Simulation summary

Crystal; Space group; Case; Theory; Remark; Result
Cu5Co3; P-6m2; at 12 GPa; AM05; -; total magnetic moment per atom 0.58 μ_B/atom
Al1 B2 N3; Fmm2; at 1 gigapascals; rev-vdW-DF2; doubtful; hole conductivity effective mass (directional harmonic mean) 1.012 m0